[PBEsol] Sr2PdSiC6 [P-6m2]: magnetization M = 0.00 μB/atom
[r2SCAN+D4] LuCO3(OH) [C2/m]: magnetization M = 0.00 μB/atom
[r²SCAN] KSCl5 [P1]: magnetization M = 0.00 μB/atom
[r2SCAN+rVV10] Li2HfCl6 [C2/m]: magnetization M = 0.00 μB/atom
[r²SCAN] Na4Ti11O24 [C2/m]: magnetization M = 0.00 μB/atom
[r2SCAN+rVV10] In2MoS2 [P-3m1]: magnetization M = 0.00 μB/atom
[optB88-vdW] LiMgRh [P-6m2]: magnetization M = 0.00 μB/atom
[r²SCAN] CdPo [F-43m]: magnetization M = 0.00 μB/atom